Computed values

hexagonal Sc10Ge3As3 (P-62m) by DFT-r2SCAN -> ratio of absorption cross-section to particle volume for a small sphere suspended in water at wavelengths of 400 to 700 nm 15 μm²/μm³, ratio of absorption cross-section to particle volume for a small sphere suspended in water at wavelengths of 700 to 1350 nm 6.0 μm²/μm³
orthorhombic BaSrMgAs2 (Cmc2_1) by r²SCAN+SOC -> spin-orbit split-off energy 0.17 eV, spin splitting ΔE_VB 0.00 meV, spin-splitting coefficient α_VB 0.21 eV Å, spin-orbit-induced spin splitting in the conduction band 0.00 meV, conduction-band spin-splitting coefficient α 0.06 eV Å